Computed values

Task: estimate the MS2 result for Pb4GeSn3 [P2] (remark: doubtful: it includes the strain energy of another functional's geometry).
Answer: formation energy from the elements 0.21 eV atom⁻¹

Task: estimate the SevenNet-0+D3(BJ) (machine-learned potential) result for the gold aluminum fluoride AuAlF₄ [Cmmm, No. 65].
Answer: formation energy from the elements -2.28 eV atom⁻¹

Q: What does GGA-PBE give for ordered Sn₀.₇₅Ge₀.₂₅O₂ [Cmmm, No. 65] (remark: doubtful: it includes the strain energy of another functional's geometry)?
A: The formation energy from the elements is -1.41 eV atom⁻¹.

Task: estimate the GGA-PBEsol result for Al₅PAs₃Sb [R3m, No. 160].
Answer: transverse acoustic velocity vT in polycrystalline form 3.229 km/s and Debye temperature from elastic constants 373.4 K